Simulation summary

Compound & System & Functional & Remark & dTS(Ge–Si) of the bond formed in the reaction [Å] & dTS(H–Ge) of the bond formed in the reaction [Å] & dTS(Ge–H) of the bond cleaved in the reaction [Å] & Lower limit on the imaginary-mode wavenumber at the TS [1/cm] \\
\hline
(2×1)-reconstructed Si0.5Ge0.5(100) with each dimer atom capped by one Cl & reaction GeH4 → GeH3* + H*, 1.22 nm² supercell & r2SCAN+rVV10 & one random arrangement of the alloy & 2.78 & 2.04 & 1.95 & 871 \\